{"formula": "H + SiH3N(CH3)2 → H2 + SiH2N(CH3)2 (abstraction, gas phase)", "xc": "ωB97X-D3(BJ)", "reacting Si-H bond length in reactant 1 [Å]": 1.49, "Mayer bond order of the reacting Si-H bond in the first reactant": 0.95, "Si partial charge in the first reactant (Hirshfeld scheme) [e]": 0.34}
{"formula": "intermediate in the aqueous cleavage of the Si-H bond of Si(SiH3)3-H (a cluster model of silicon) by water (helped by NH3)", "case": "3 further explicit waters, etchant at 1 mol/L, associative path; at this point: adduct", "xc": "B3LYP-D4/C-PCM", "internuclear distance of the scissile Si–H bond to the leaving group [Å]": 1.494, "Si–O distance to the incoming group [Å]": 1.872, "angle between the newly bound group and the leaving group at the reaction center [deg]": 87}
{"formula": "first transition state in the aqueous oxidation of the Si-H bond of Si(GeH3)2F-H (a cluster model of SiGe) by peracetic acid", "case": "3 further explicit waters, etchant at 1 mol/L, multistep oxidation; at this point: Si-O forms and 2 H transfers", "xc": "B3LYP-D4/C-PCM", "internuclear distance of the scissile Si–H bond to the leaving group [Å]": 1.489, "unsigned wavenumber of the imaginary mode [1/cm]": 493, "Si-O distance (forming bond) [Å]": 1.958, "attack angle relative to the bond to the leaving group [deg]": 79}
{"formula": "the transition state in the aqueous oxidation of the Si-H bond of Si-H on the dimer of a nine-atom cage cut from Si(100) and capped with H (a cluster model of silicon) by peracetic acid", "case": "3 further explicit waters, etchant at 1 mol/L, one-step oxidation; at this point: Si-O forms, H-O forms, Si-H breaks, O-O breaks and 2 H transfers", "xc": "B3LYP-D4/C-PCM", "internuclear distance of the scissile Si–H bond to the leaving group [Å]": 1.595, "unsigned wavenumber of the imaginary mode [1/cm]": 796, "Si-O distance (forming bond) [Å]": 2.911, "attack angle relative to the bond to the leaving group [deg]": 9}
{"formula": "gaseous SiH(NMe2)3", "xc": "PBE0-D3(BJ)", "Si-H internuclear separation (center-ligand) [Å]": 1.490, "Si-N internuclear separation (center-ligand) [Å]": 1.720, "IAO net atomic charge on the central silicon atom [e]": 1.27, "net Bader charge on the Si center [e]": 3.05}
{"formula": "second transition state in the aqueous cleavage of the Si-H bond of SiF3-H by F⁻", "case": "3 further explicit waters, etchant at 1 mol/L, associative path; at this point: Si-O forms", "xc": "B3LYP-D4/C-PCM", "internuclear distance of the scissile Si–H bond to the leaving group [Å]": 1.472, "unsigned wavenumber of the imaginary mode [1/cm]": 72, "Si-O distance (forming bond) [Å]": 2.843, "attack angle relative to the bond to the leaving group [deg]": 71}
{"formula": "the third transition state in the aqueous cleavage of the Si-H bond of SiH2F-H by water", "case": "3 further explicit waters, in pure water, associative path; at this point: Si-H breaks and H transfer", "xc": "B3LYP-D4/C-PCM", "internuclear distance of the scissile Si–H bond to the leaving group [Å]": 1.713, "unsigned wavenumber of the imaginary mode [1/cm]": 995}
{"formula": "the transition state of the gas-phase abstraction Si2H6 + H → SiH3SiH2 + H2", "case": "doublet path", "xc": "ωB97X-D3(BJ)", "interatomic distance R(Si-H) of the cleaving bond [Å]": 1.57, "Mayer bond order of the breaking Si–H bond": 0.77, "H–H distance of the bond being formed [Å]": 1.26, "H-H Mayer bond order (forming bond)": 0.16}
{"formula": "Cu", "sg": "No. 225", "case": "interstitial H paired with Si substituting for Cu, supercell, N_sites = 108", "xc": "DFT (r2SCAN)", "pair separation r(Si–H) for the most stable structure identified [Å]": 3.99}
{"formula": "gaseous SiH(NMe2)2", "case": "name: bis(dimethylamido)hydridosilicon", "xc": "ωB97X-D3(BJ)", "Si–H interatomic distance (central atom to ligand) [Å]": 1.509, "Si–N interatomic distance (central atom to ligand) [Å]": 1.724, "narrowest H–Si–N angle [deg]": 103, "largest H–Si–N bond angle [deg]": 115, "θ_N-Si-N [deg]": 108}
{"formula": "gaseous SiH(NiPr2)⁺", "case": "doublet, cation of: (diisopropylamido)hydridosilicon", "xc": "ωB97X-D3(BJ)", "Si–H interatomic distance (central atom to ligand) [Å]": 1.493, "Si-N internuclear distance [Å]": 1.641, "∠H–Si–N [deg]": 118}
{"formula": "SiHCl3 + Al(CH3)3 → SiCl3CH3 + AlH(CH3)2 TS (ligand exchange, gas phase)", "case": "on the S = 0 spin surface", "xc": "ωB97X-D3(BJ)", "interatomic distance R(Si-H) of the cleaving bond [Å]": 1.61, "Mayer bond order of the breaking Si–H bond": 0.51, "interatomic distance R(Al-C) of the cleaving bond [Å]": 2.17, "Mayer bond order of the breaking Al–C bond": 0.46, "Si-C distance (forming bond) [Å]": 2.06, "MBO of the forming Si–C bond": 0.77}
{"formula": "gaseous SiHMeCl⁻", "case": "singlet, anion of: chlorohydrido(methyl)silicon", "xc": "ωB97X-D3(BJ)", "Si–H interatomic distance (central atom to ligand) [Å]": 1.538, "Si-C internuclear distance [Å]": 1.940, "Si-Cl internuclear distance [Å]": 2.248, "∠C–Si–Cl [deg]": 96, "∠C–Si–H [deg]": 96, "∠Cl–Si–H [deg]": 94}
{"formula": "the second transition state in the aqueous cleavage of the Si-H bond of Si(OSiH3)(SiH3)2-H (a cluster model of silicon's native oxide) by F⁻", "case": "3 further explicit waters, etchant at 1 mol/L, associative path; at this point: Si-H breaks and H transfer", "xc": "B3LYP-D4/C-PCM", "internuclear distance of the scissile Si–H bond to the leaving group [Å]": 2.152, "unsigned wavenumber of the imaginary mode [1/cm]": 259}
{"formula": "gaseous SiH3I⁺", "case": "doublet, cation of: iodosilane", "xc": "ωB97X-D3(BJ)", "Si–H interatomic distance (central atom to ligand) [Å]": 1.468, "Si-I internuclear distance [Å]": 2.557, "smallest H–Si–H bond angle [deg]": 116, "widest H–Si–H angle [deg]": 117, "narrowest H–Si–I angle [deg]": 96, "largest H–Si–I bond angle [deg]": 103}
{"formula": "the second transition state in the aqueous cleavage of the Si-H bond of Si(SiH3)(NH2)(OH)-H (a cluster model of silicon with nitrogen) by F⁻", "case": "3 further explicit waters, etchant at 1 mol/L, associative path; at this point: H transfer", "xc": "B3LYP-D4/C-PCM", "internuclear distance of the scissile Si–H bond to the leaving group [Å]": 1.482, "unsigned wavenumber of the imaginary mode [1/cm]": 195}
{"formula": "gaseous SiHF⁻", "case": "doublet, anion of: fluorosilylene", "xc": "ωB97X-D3(BJ)", "Si-H internuclear distance [Å]": 1.558, "Si-F internuclear distance [Å]": 1.701, "∠F–Si–H [deg]": 96}
{"formula": "insertion SiH2Cl2(g) + SiH2(g) → SiH3SiHCl2(g)", "xc": "ωB97X-D3(BJ)", "Si···H distance for the cleaved bond in the product [Å]": 3.15, "BO_Mayer(Si–H) of the broken bond in the product": 0.00, "Si-Si distance (new bond in the product) [Å]": 2.32, "Si-Si Mayer bond order (new bond in the product)": 0.93, "newly formed Si–H bond distance in the product [Å]": 1.49, "MBO of the newly formed Si–H bond in the product": 0.95}
{"formula": "second transition state in the aqueous oxidation of the Si-H bond of Si(SiH3)3-H (a cluster model of silicon) by H2O2 with NH3", "case": "3 further explicit waters, etchant at 1 mol/L, its parts already together, multistep oxidation; at this point: H-O forms, Si-H breaks and O-O breaks", "xc": "B3LYP-D4/C-PCM", "internuclear distance of the scissile Si–H bond to the leaving group [Å]": 1.581, "unsigned wavenumber of the imaginary mode [1/cm]": 656}
{"formula": "second transition state in the aqueous cleavage of the Si-H bond of Si(GeH3)3-H (a cluster model of SiGe) by F⁻", "case": "3 further explicit waters, etchant at 1 mol/L, associative path; at this point: Si-H breaks and H transfer", "xc": "B3LYP-D4/C-PCM", "internuclear distance of the scissile Si–H bond to the leaving group [Å]": 2.104, "unsigned wavenumber of the imaginary mode [1/cm]": 265}
{"formula": "second intermediate in the aqueous cleavage of the Si-H bond of Si(SiH3)(PH2)(OH)-H (a cluster model of silicon with phosphorus) by F⁻", "case": "3 further explicit waters, etchant at 1 mol/L, associative path; at this point: with the bond broken and a new group on the center", "xc": "B3LYP-D4/C-PCM", "internuclear distance of the scissile Si–H bond to the leaving group [Å]": 4.301, "Si–F distance to the incoming group [Å]": 1.641, "angle between the newly bound group and the leaving group at the reaction center [deg]": 63}
{"formula": "the second transition state in the aqueous cleavage of the Si-H bond of SiH3-H by OH⁻", "case": "3 further explicit waters, etchant at 1 mol/L, associative path; at this point: Si-H breaks", "xc": "B3LYP-D4/C-PCM", "internuclear distance of the scissile Si–H bond to the leaving group [Å]": 2.254, "unsigned wavenumber of the imaginary mode [1/cm]": 245}
{"formula": "gaseous SiHCl", "case": "name: chlorosilylene", "xc": "ωB97X-D3(BJ)", "Si-H internuclear distance [Å]": 1.522, "Si-Cl internuclear distance [Å]": 2.074, "∠Cl–Si–H [deg]": 95}
{"formula": "SiH2I2 + Zn(C2H5)2 → SiHI2CH2CH3 + ZnH(C2H5) TS (ligand exchange, gas phase)", "case": "on the S = 0 spin surface", "xc": "ωB97X-D3(BJ)", "interatomic distance R(Si-H) of the cleaving bond [Å]": 1.57, "Mayer bond order of the breaking Si–H bond": 0.59, "interatomic distance R(Zn-C) of the cleaving bond [Å]": 2.19, "Mayer bond order of the breaking Zn–C bond": 0.40, "Si-C distance (forming bond) [Å]": 2.18, "MBO of the forming Si–C bond": 0.64}